DFT results

At the r²SCANh level, ordered Zr0.75Ti0.25S2 (space group R-3m) (remark: doubtful: it includes the strain energy of another functional's geometry) shows an energy of mixing from TiS2 and ZrS2 in the Fd-3m structure of 10.38 meV/atom.